## Y3Ag3Ga8 [Immm], (123) surface, ending in Ga over Ga and YAgGa
r2SCAN results
workfunction: 4.20 eV